Calculated properties

gaseous InF2(OH) by PBE0-D3(BJ) => molecular dipole moment 2.15 D, energy of the highest occupied molecular orbital -9.70 eV, calculated HOMO–LUMO gap 6.80 eV, zero-point vibrational correction 43.6 kJ/mol, standard entropy S° at 298 K 330 J/(mol K), harmonic wavenumber of the strongest infrared band 643 cm^-1
Si(111), with one H on each top Si atom, then modified (added HF: 3.5 per nm²), recoil ejection of SiF3 from the surface, kick along the outward normal to the group SiF3 as a whole, which has 1 Si-Si bond to the surface and whose Si lies 0.93 Å below the highest atom, 1.15 nm² cell at 0 K, one trajectory after a recoil of 4.498 eV by r2SCAN molecular dynamics => rise in potential energy 16.3 fs into the simulation 0.65 eV, rise in potential energy 35.8 fs into the simulation 1.57 eV, rise in potential energy 58.3 fs into the simulation 2.51 eV, rise in potential energy 91.3 fs into the simulation 3.66 eV, rise in potential energy 151.3 fs into the simulation 3.73 eV